Simulation summary

NaInClBr in P4mm by HSE06@PBE -> calculated direct band gap 3.325 eV